Calculated properties

formula  case  theory  remark  result
isolated neutral Cr–Xe atom pair  lowest electronic state found, head-on collision, by centre-of-mass energy  scalar-relativistic ωB97M-V  not checked against measurements  closest-approach distance at 1000 eV 0.619 angstrom; closest-approach distance at 3000 eV 0.440 angstrom
isolated neutral S–Ga atom pair  lowest electronic state found, head-on collision, by centre-of-mass energy  scalar-relativistic LDA  not checked against measurements  closest-approach distance at 1000 eV 0.4939 angstrom; closest-approach distance at 3000 eV 0.3278 angstrom
isolated neutral Rb–Sr atom pair  lowest electronic state found, head-on collision, by centre-of-mass energy  scalar-relativistic ωB97M-V  not checked against measurements  closest-approach distance at 1000 eV 0.633 angstrom; closest-approach distance at 3000 eV 0.4513 angstrom
isolated neutral Pd–Ir atom pair  lowest electronic state found, head-on collision, by centre-of-mass energy  scalar-relativistic MP2  not checked against measurements; lacks spin-orbit coupling, which matters here  closest-approach distance at 1 eV 1.885 angstrom; closest-approach distance at 3 eV 1.802 angstrom; closest-approach distance at 10 eV 1.636 angstrom; closest-approach distance at 30 eV 1.440 angstrom; closest-approach distance at 100 eV 1.194 angstrom
isolated neutral V–Y atom pair  lowest electronic state found, head-on collision, by centre-of-mass energy  scalar-relativistic r2SCAN  not checked against measurements  closest-approach distance at 1000 eV 0.574 angstrom; closest-approach distance at 3000 eV 0.395 angstrom
isolated neutral Se–Bi atom pair  lowest electronic state found, head-on collision, by centre-of-mass energy  scalar-relativistic LDA  not checked against measurements  closest-approach distance at 300 eV 0.957 angstrom; closest-approach distance at 1000 eV 0.710 angstrom; closest-approach distance at 3000 eV 0.517 angstrom
isolated neutral K–W atom pair  lowest electronic state found, head-on collision, by centre-of-mass energy  scalar-relativistic CCSD(T)  not checked against measurements; lacks spin-orbit coupling, which matters here; less sure, as one determinant describes the pair poorly  closest-approach distance at 1 eV 2.198 angstrom
isolated neutral V–Bi atom pair  lowest electronic state found, head-on collision, by centre-of-mass energy  scalar-relativistic MP2  not checked against measurements; lacks spin-orbit coupling, which matters here  closest-approach distance at 1 eV 2.051 angstrom; closest-approach distance at 3 eV 1.933 angstrom; closest-approach distance at 10 eV 1.708 angstrom; closest-approach distance at 100 eV 1.171 angstrom; closest-approach distance at 300 eV 0.901 angstrom
isolated neutral C–As atom pair  lowest electronic state found, head-on collision, by centre-of-mass energy  scalar-relativistic LDA  not checked against measurements  closest-approach distance at 1000 eV 0.3701 angstrom; closest-approach distance at 3000 eV 0.226 angstrom
isolated neutral Ti–Tc atom pair  lowest electronic state found, head-on collision, by centre-of-mass energy  scalar-relativistic PBE0  not checked against measurements  closest-approach distance at 1000 eV 0.583 angstrom; closest-approach distance at 3000 eV 0.4016 angstrom
isolated neutral Na–Bi atom pair  lowest electronic state found, head-on collision, by centre-of-mass energy  scalar-relativistic LDA  not checked against measurements; lacks spin-orbit coupling, which matters here  closest-approach distance at 1 eV 2.092 angstrom; closest-approach distance at 3 eV 1.921 angstrom; closest-approach distance at 10 eV 1.618 angstrom; closest-approach distance at 30 eV 1.326 angstrom; closest-approach distance at 100 eV 1.040 angstrom
isolated neutral Ti–Os atom pair  lowest electronic state found, head-on collision, by centre-of-mass energy  scalar-relativistic CCSD(T)  not checked against measurements  closest-approach distance at 300 eV 0.841 angstrom; closest-approach distance at 1000 eV 0.628 angstrom; closest-approach distance at 3000 eV 0.4497 angstrom